Calculated properties

formula	case	theory	remark	shortest axis of the pseudocubic unit cell [Å]	intermediate pseudo-cubic cell parameter [Å]	longest edge of the pseudocubic cell [Å]
vacancy-compensated La-doped Pca2₁ ZrO₂, La on 12.5% of cation sites and vacancies on 3.12% of O sites	clamped to the polar phase's (001) plane at +2% biaxial strain, in its own lowest orientation, one quasi-random Zr28La4O62 cell	r2SCAN+rVV10	not checked against measurements; the best-oriented polar phase is strongly distorted	5.091	5.243	5.380
monoclinic (P21/c) Hf0.5Zr0.5O2 with Al on 3.12% of the cation sites, Gd on 3.12% of the cation sites and compensating vacancies on 1.56% of the O sites	stress-free, one quasi-random Hf15Zr15AlGdO63 cell	DFT (LDA)	not checked against measurements	5.079	5.155	5.219
non-polar orthorhombic (Pbcn) Hf0.75Zr0.25O2 with Ge on 6.25% of the cation sites	stress-free, one quasi-random Hf23Zr7Ge2O64 cell	DFT-PBEsol	not checked against measurements	4.904	5.162	5.653
antipolar orthorhombic (Pbca) Hf0.5Zr0.5O2 with La on 6.25% of the cation sites and Ta on 6.25% of the cation sites	clamped to the polar phase's (001) plane at -2% biaxial strain, in its own lowest orientation, one quasi-random Hf14Zr14La2Ta2O64 cell	r2SCAN+rVV10	not checked against measurements	4.977	5.167	5.264
monoclinic (P21/c) HfO2 with Y on 3.12% of the cation sites and H on 1.56% of the anion sites	stress-free, one quasi-random Hf31YO63H cell	DFT-r2SCAN	not checked against measurements	5.125	5.183	5.303
ZrO₂ + 12.5 at.% Sc + 6.25 at.% W (cation basis), orthorhombic Pbca, antipolar	stress-free, one quasi-random Zr26Sc4W2O64 cell	r2SCAN+rVV10	not checked against measurements	5.012	5.066	5.239
P42/nmc tetragonal HfO₂ containing 6.25% yttrium and 3.12% molybdenum on the metal sites	stress-free, one quasi-random Hf29Y2MoO64 cell	r2SCAN+rVV10	not checked against measurements	5.065	5.082	5.175
non-polar orthorhombic (Pbcn) HfO2 with N on 3.12% of the anion sites and compensating vacancies on 1.56% of the O sites	clamped to the polar phase's (111) plane at +2% biaxial strain, in its own lowest orientation, Hf32O61N2 cell	DFT-r2SCAN	not checked against measurements	5.014	5.206	5.541
antipolar orthorhombic (Pbca) ZrO₂ doped with 6.25 cat.% Er, charge-compensated by oxygen vacancies on 1.56% of the O sites	clamped to the polar phase's (001) plane at +2% biaxial strain, in its own lowest orientation, one quasi-random Zr30Er2O63 cell	r2SCAN+rVV10	not checked against measurements	4.971	5.177	5.385
vacancy-compensated Y-doped Pca2₁ HfO₂, Y on 6.25% of cation sites and vacancies on 1.56% of O sites	clamped to the polar phase's (001) plane at -3% biaxial strain, in its own lowest orientation, one quasi-random Hf30Y2O63 cell	DFT (LDA)	not checked against measurements	4.843	5.038	5.257
antipolar orthorhombic (Pbca) HfO2 with La on 6.25% of the cation sites and compensating vacancies on 1.56% of the O sites	clamped to the polar phase's (001) plane at +1% biaxial strain, in its own lowest orientation, one quasi-random Hf30La2O63 cell	r2SCAN+rVV10	not checked against measurements	4.990	5.094	5.316
antipolar orthorhombic (Pbca) Hf0.5Zr0.5O2 with Al on 6.25% of the cation sites and Ta on 6.25% of the cation sites	clamped to the polar phase's (001) plane at +2% biaxial strain, in its own lowest orientation, one quasi-random Hf14Zr14Al2Ta2O64 cell	DFT (LDA)	not checked against measurements	4.850	5.058	5.297
polar orthorhombic (Pca21) HfO2 with Y on 12.5% of the cation sites and compensating vacancies on 3.12% of the O sites	clamped to the polar phase's (111) plane at 0% biaxial strain, in its own lowest orientation, one quasi-random Hf28Y4O62 cell	DFT-r2SCAN	not checked against measurements	5.078	5.127	5.252
antipolar o-Hf₀.₅Zr₀.₅O₂ (Pbca) containing 3.12% Al and 3.12% Sc on a cation basis plus compensating V_O on 1.56% of the O sublattice	stress-free, one quasi-random Hf15Zr15AlScO63 cell	r2SCAN+rVV10	not checked against measurements	5.005	5.063	5.223
antipolar orthorhombic (Pbca) ZrO₂ doped with 12.5 cat.% Al, charge-compensated by oxygen vacancies on 3.12% of the O sites	clamped to the polar phase's (111) plane at 0% biaxial strain, in its own lowest orientation, one quasi-random Zr28Al4O62 cell	DFT (LDA)	not checked against measurements	4.961	5.016	5.135
P42/nmc tetragonal HfO₂ containing 9.38% aluminum and 9.38% vanadium on the metal sites	stress-free, one quasi-random Hf26Al3V3O64 cell	DFT (LDA)	not checked against measurements; the tetragonal cell is distorted, and is tetragonal only on average	4.961	4.974	5.165